compound  symmetry  system  theory  result
InBAl2N4  P3m1  -  MACE-MPA-0 (machine-learned potential)  formation energy -0.6 eV per atom
W2B3  Imm2  -0.5% biaxial strain parallel to (100)  r²SCAN  density of states within about 0.2 eV of the Fermi level 0.247 states/eV per atom; energy relative to the unstrained cell 1.117 meV/atom; mean in-plane stress, positive in tension -3.591 GPa
Be2Mg3Se2Te3  R3m  -1% biaxial strain parallel to (0001)  HSE06  calculated band gap 2.2 eV
WPS5  C2/c  -  MACE-MPA-0 (machine-learned potential)  formation energy -0.2 eV per atom